Computed values

HSE06 on r2SCAN geometries run on amorphous ternary oxide containing indium and zinc in a mole ratio of 1 to 2, O atom (bonded to 2 In and 1 Zn; 3.41 Å from the defect) at interstitial H (charge -1; as H on metal; nearest metals Zn at 1.6 Å, In at 2.3 Å, In at 2.5 Å, Zn at 2.8 Å and In at 3.1 Å) (remark: such values missed their lab check; a learned potential made the glass; the structure isn't a minimum in HSE06; usually not the lowest form at this charge; includes a lasting rearrangement of the glass) finished: ¹⁷O quadrupole coupling C_Q (eQV_zz/h) = 4.81 MHz
HSE06 run on c-Si, Pt on a lattice site adjacent to interstitial C, charge +1, spin 1/2, about Cs symmetry, nucleus: Pt with 5 Si at 2.40 to 2.68 Å, part of the defect, 3.6 Å from the atom with the most spin (remark: transition-metal guests' couplings missed their lab check) finished: smallest-magnitude principal value of the ¹⁹⁵Pt hyperfine tensor = -18.9 MHz, principal component of A(¹⁹⁵Pt) with the middle absolute value = 22.9 MHz, largest-magnitude principal value of the ¹⁹⁵Pt hyperfine tensor = -27.2 MHz, core-polarization part of the isotropic ¹⁹⁵Pt hyperfine coupling = 14 MHz
r2SCAN run on amorphous In-Ga-Zn oxide (In:Ga:Zn = 2:2:1), Ga atom (bonded to 5 O; 2.88 Å from the defect) at interstitial H (charge -1; as a hydroxyl; nearest metals Ga at 2.3 Å, In at 2.7 Å, Ga at 2.9 Å, In at 2.9 Å and Ga at 2.9 Å) (remark: such values missed their lab check; a learned potential made the glass; metals trap two of the electrons, and in HSE06 such forms are almost never as stable as charge +1) finished: ⁷¹Ga quadrupole coupling constant (C_Q) = -19.7 MHz, electric-field-gradient (EFG) asymmetry η = 0.65
r2SCAN run on an extra Al atom in hydrogenated amorphous carbon (a-C:H) with 36% H, charge +1, Fermi level at mid-gap, mean over cells' lowest sites (remark: not checked against measurements; the glass is a bond-switching model; the glass settled further in some cells; charge or spin leaves the guest in some cells) finished: solution energy with bulk aluminum as the reference state = 2.09 eV, solution energy relative to a free Al atom = -1.50 eV
r2SCAN+rVV10 run on α-cristobalite SiO2(101) surface with 4.9 single silanol groups per nm², gain peak (mostly the O-H stretch of hydrogen-bonded OH bonded to Si; the 2nd highest in wavenumber of 3 such) in the infrared difference spectrum (after less before, reacting groups only, field normal to the surface, 20 cm-1 line width) of the step O-H* + Si(nPr)(OMe)3 → O-Si(nPr)(OMe)2* + MeOH, 1.6 nm² cell (remark: such values missed their lab check in r2SCAN+rVV10; the product may have lower forms) finished: harmonic frequency ω = 3547 cm⁻¹
RPBE on r2SCAN+rVV10 geometries run on Ni adatom on free-standing 1H-MoS2 monolayer with a θ = 21.8° 5-7 tilt GB featuring Mo-Mo bonds (remark: not checked against measurements; assumes that the spin changes freely; leaving the opening costs more) finished: E_b for penetration through the sheet, from the landing site = 1.11 eV
ωB97M-V/SMD//B3LYP-D4 run on breaking of the Si-O bond in a cluster model of SiO2, SiF3-OSiH3, on reaction with H2F3⁻ in the aqueous phase, 3 further explicit waters, etchant at 1 mol/L, associative path (remark: this method missed its lab check) finished: Gibbs free energy change at 25 °C on going from the separated reactants to transition state 4 (breaking of the Si-O bond) = -17.7 kJ mol⁻¹, Gibbs energy ΔG of the post-reactive complex relative to the reactants at infinite separation (25 °C) = -39.9 kJ mol⁻¹
ωB97M-V//ωB97X-D3(BJ) run on the gas-phase dissociation BOF2⁺ → BF2 + O⁺ (remark: not checked against measurements; unsure, as CCSD(T) disagrees) finished: energy of dissociation at 0 K = 6.44 eV
LAK on r2SCAN geometries run on amorphous In-Ga-Zn-O (In:Ga:Zn = 2:1:2), O atom (bonded to 1 In, 1 Ga and 1 Zn; 2.72 Å from the defect) at an O vacancy holding one H (charge -1; as H on metal; the missing O was bonded to 2 In and 2 Zn; nearest metals Zn at 2.0 Å, In at 2.1 Å, In at 2.3 Å, Zn at 2.4 Å and Ga at 2.7 Å) (remark: such values missed their lab check; a learned potential made the glass; it may ionize in a larger cell; metals trap two of the electrons, and in HSE06 such forms are almost never as stable as charge +1) finished: ¹⁷O quadrupole coupling C_Q (eQV_zz/h) = 5.18 MHz
r2SCAN+rVV10 run on amorphous Si44N62H26 (a model of SiN:H at 20 at.% H concentration), reaction Si-H + H2 → Si-H + H2 of one molecule with one Si-H bond, at one 1.45 Å bond picked as typical, with the attacked Si bonded to 1 H and 3 N, and the leaving H to 1 Si, at the transition state (remark: the glass is a bond-switching model; a higher saddle may lie on the way) finished: atoms-in-molecules (AIM) charge on the Si undergoing attack = 2.94 e, net Bader charge on the departing H = -0.44 e, Bader charge of the molecule's attacking hydrogen = -0.67 e, net atomic charge of the transferred H from Bader analysis = 0.30 e
r2SCAN run on amorphous In-Ga-Zn-O (In:Ga:Zn = 1:1:2), O atom (bonded to 2 Ga and 1 Zn; to 2 Ga and 2 Zn without the defect; 3.68 Å from the defect) at an O vacancy holding one H (charge +1; as H on metal; the missing O was bonded to 1 In and 2 Zn; nearest metals Zn at 1.8 Å, In at 2.0 Å, Zn at 2.8 Å, Zn at 2.9 Å and Zn at 3.0 Å) (remark: such values missed their lab check; a learned potential made the glass) finished: ¹⁷O quadrupole coupling C_Q (eQV_zz/h) = 6.26 MHz, electric-field-gradient (EFG) asymmetry η = 0.28
rev-vdW-DF2 run on NO/θ-CuAl2(001) (Al-terminated) (remark: some starts fell apart, so it may be short-lived) finished: ΔE_ZPE upon adsorption = 0.05 eV, net adsorbate charge (Bader partitioning of the electron density) = -2.28 e, change in work function due to adsorption of one adsorbate per 1.46 nm² = 0.35 eV, highest adsorbate normal-mode frequency (harmonic approximation) = 769 cm⁻¹
ωB97M-V//ωB97X-D3(BJ) run on gas-phase ion-pair formation e⁻ + Co(CO)(NO)(NCMe) → Co(CO)(NO)⁻ + MeCN⁺ + e⁻, NCMe: acetonitrile (remark: not checked against measurements; spin-contaminated) finished: 0 K thermochemical threshold energy = 11.42 eV
CCSD(T)//ωB97X-D3(BJ) run on neutral Cl loss channel in DEA to gaseous CuCl(PH3) leaving Cu(PH3)⁻ as a loosely bound complex (remark: not checked against measurements) finished: 0 K thermochemical threshold energy = 4.17 eV
LDA run on Ga-substituted rutile TiO2 (8-f.u. supercell, 2 Ga_Ti, 1 oxygen vacancy), lowest arrangement found, (001) film at -2% biaxial strain, space group Cm, the ideal rutile cell's axes a ≤ b (remark: not checked against measurements; functionals disagree on whether it's polar; undoped rutile TiO2 comes out much too soft; includes local shifts around the defects) finished: mean polar off-centring of titanium along the a axis = 0.061 Å, mean polar off-centring of titanium along the b axis = 0.061 Å, polar displacement parallel to c averaged over titanium sites = 0.067 Å, polarization P from ionic displacements and formal charges = 12.8 μC/cm2
transition-state theory on HSE06-D3(BJ)//r2SCAN+rVV10 run on adsorbate-free Ge(001)-(2×1), reaction C (second layer) + Ge (top layer) → C (top layer) + Ge (second layer) (direct exchange between the top two layers; the two bonded atoms swap places directly, with no adatom or vacancy to help), 2.56 nm² cell (remark: not checked against measurements) finished: common logarithm of the reaction rate constant over the barrier (s⁻¹) at T = 300 °C = -4.8, common logarithm of the reaction rate constant over the barrier (s⁻¹) at T = 400 °C = -2.1, common logarithm of the reaction rate constant over the barrier (s⁻¹) at T = 500 °C = -0.1
PBEsol on rescaled r2SCAN geometries run on Au [Fm-3m], free-standing 1.75 nm thick (110) film, 12 atomic layers, 300 K, current along [001] (remark: not checked against measurements) finished: ballistic Landauer conductance per unit width at μ − E_F = -0.2 eV = 16.3 G₀/nm, ballistic Landauer conductance per unit width at μ − E_F = -0.1 eV = 16.4 G₀/nm, ballistic Landauer conductance per unit width at μ − E_F = +0.1 eV = 16.8 G₀/nm, ballistic Landauer conductance per unit width at μ − E_F = +0.2 eV = 16.7 G₀/nm
r2SCAN+rVV10 run on hydrogenated amorphous silicon carbonitride (SiCN:H) with 39% H (modelled as Si36N22C28H54), reaction Si-H + H2S → Si-SH + H2 of one molecule with one Si-H bond, at one 1.49 Å bond picked as typical, with the attacked Si bonded to H at 1.49, N at 1.74, N at 1.75 and C at 1.88 Å, and the leaving H to 1 Si, with the molecule beside it, before it reacts (remark: the glass is a bond-switching model) finished: d(Si–H) between the attacked and leaving atoms = 1.48 Å, distance from the molecule-derived S to the attacked Si site = 3.67 Å, distance of the transferred hydrogen atom from the molecule's sulfur atom = 1.34 Å, interatomic distance from the departing H to the transferring H = 2.16 Å
r2SCAN ΔSCF on r2SCAN+rVV10 geometries run on (2×2)-O/Ru(0001) (0.25 ML, hcp hollow), Cl atom (bonded to Si, and to Ru of the surface) of intact adsorbed SiMe2Cl2, coverage 0.99 per nm² (remark: not checked against measurements; at best metastable, as a reacted form is lower) finished: core-level Cl 2p3/2 binding-energy shift (relative to Cl bonded to Si in gaseous SiMe2Cl2, after adding the adsorbate-free surface's work function) = -0.91 eV, initial-state part of the Cl 2p3/2 shift (relative to Cl bonded to Si in gaseous SiMe2Cl2, after adding the adsorbate-free surface's work function) = 1.51 eV, final-state (screening) part of the Cl 2p3/2 shift (relative to Cl bonded to Si in gaseous SiMe2Cl2, after adding the adsorbate-free surface's work function) = -2.42 eV
r2SCAN+rVV10 run on freestanding HfO2 membrane with (100) faces and 6 cation layers, derived from the polar oIII polymorph (Pca2_1), polar axis c, in-plane lattice relaxed, with areas as cut, bare (remark: not checked against measurements) finished: parent bulk phase energy with the monoclinic (P21/c) bulk set to zero = 44.8 meV per cation
HISS run on H_i in a-InGaZnO4 (quench rate 3 K/ps), 32 sampled sites that can trap electrons, Fermi level at the conduction band minimum (remark: a learned potential made the glass) finished: percentage of sites with q = +1 as the lowest-energy charge state = 100 %
r2SCAN run on ScIr3Si7 [R-3c, no. 167], r2SCAN structure (remark: its Fermi surface is small, so slight doping could change this greatly) finished: Fermi velocity averaged over the Fermi surface = 3.06 ×10⁵ m/s
r2SCAN+rVV10 run on perovskite SrTiO3, (111) film clamped to the lattice of SrRuO3, space group Cc, pseudocubic axes a ≤ b ≤ c (remark: not checked against measurements; functionals disagree on whether it's polar; omits the quantum motion that keeps real SrTiO3 non-polar) finished: mean polar off-centring of titanium along the a axis = 0.040 Å, mean polar off-centring of titanium along the b axis = 0.039 Å, polar displacement parallel to c averaged over titanium sites = 0.039 Å
PBE0-D3(BJ)//ωB97X-D3(BJ) run on CoH + F⁺ + 2e⁻ channel in the electron ionization of gas-phase CoHF (remark: not checked against measurements) finished: 0 K thermochemical threshold energy = 22.36 eV
rev-vdW-DF2 run on dissociation of adsorbed CHNH into HCN* and H* on Al-terminated Al3Ti(110) (remark: this method missed its lab check) finished: E_a from the adsorbed reactant = 1.03 eV
harmonic transition-state theory on r2SCAN+rVV10//rev-vdW-DF2 run on scission of surface-bound SiH2SiH2 to 2 surface SiH2 on the silicon-terminated (112) facet of tetragonal WSi2 (remark: the same calculation in rev-vdW-DF2 missed its lab check on barriers) finished: log10(k_1/s⁻¹), forward step, T = 200 °C = 3.7, log10(k_1/s⁻¹), forward step, T = 300 °C = 5.3, log10(k_1/s⁻¹), forward step, T = 400 °C = 6.5, log10(k_rev/s⁻¹) at 300 °C, per site at unit coverages = 2.9
r2SCAN run on vacancy-compensated Sr-doped Pca2₁ HfO2, Sr on 6.25% of cation sites and vacancies on 3.12% of O sites, (111) film at -2% biaxial strain, one quasi-random Hf30Sr2O62 cell, single domain, axis 1 the long one and 3 along the polarization as counted from fluorite (remark: not checked against measurements) finished: elastic stiffness coefficient c11 (Voigt notation) = 383 GPa, elastic stiffness coefficient c22 (Voigt notation) = 378 GPa, elastic stiffness coefficient c33 (Voigt notation) = 381 GPa, elastic stiffness coefficient c23 (Voigt notation) = 129 GPa, elastic stiffness coefficient c13 (Voigt notation) = 128 GPa, elastic stiffness coefficient c12 (Voigt notation) = 156 GPa
PBEsol run on Σ3 (110)/(114) [1-10] asymmetric tilt GB in bcc Ta (remark: not checked against measurements; may depend on the cell's size) finished: work of separation = 4.43 J/m^2
r2SCAN ΔSCF run on α-Al2O3 [R-3c], interstitial Ir, charge -1, atom: O with 3 Al at 1.82 to 2.01 Å, 1 Ir at 1.99 Å and 2 O at 2.17 to 2.32 Å, part of the defect (remark: such values missed their lab check) finished: O 1s XPS chemical shift relative to the defect-free host = -1.60 eV, O 1s BE shift due to initial-state effects, relative to the perfect lattice = -1.09 eV, final-state relaxation contribution to the O 1s BE shift from the perfect-lattice value = -0.51 eV
r2SCAN+rVV10 run on polar orthorhombic (Pca21) HfO2 with La on 3.12% of the cation sites and F on 1.56% of the anion sites, stress-free, one quasi-random Hf31LaO63F cell, uniform polarization reversal with the polar and spacer layers swapping roles (remark: this method missed its lab check; real films switch at far lower fields) finished: intrinsic coercive field from the maximum slope of the switching path, forward = 16.0 MV/cm, backward-switching intrinsic E_c, from the steepest gradient of the energy–polarization path = 14.6 MV/cm
scalar-relativistic MP2 run on single gas-phase pair of neutral Sr and Re atoms, lowest electronic state found, relative to the separate atoms (remark: not checked against measurements) finished: pair interaction energy at an interatomic distance of 0.6 Å = 1741.2 eV, pair interaction energy at an interatomic distance of 0.7 Å = 992.9 eV, pair interaction energy at an interatomic distance of 0.8 Å = 596.4 eV, pair interaction energy at an interatomic distance of 0.9 Å = 365.6 eV, pair interaction energy at an interatomic distance of 1 Å = 226.8 eV
r2SCAN run on amorphous Ga-Zn oxide (Ga:Zn = 1:5), O atom (bonded to 1 Ga and 3 Zn; 3.08 Å from the defect) at an O vacancy holding one H (charge +1; as H on metal; the missing O was bonded to 4 Zn; nearest metals Zn at 1.7 Å, Zn at 2.1 Å, Zn at 2.8 Å, Zn at 3.2 Å and Zn at 3.6 Å) (remark: not checked against measurements; a learned potential made the glass; includes a lasting rearrangement of the glass; without the cell's charged background, about 0.2 eV higher per unit of positive charge; with the core hole its sign may differ) finished: O 1s binding energy shift in the initial-state approximation, relative to the O mean in the pristine film = 0.35 eV, initial-state O 1s core-level binding energy shift relative to the same atom in the defect-free structure = 0.17 eV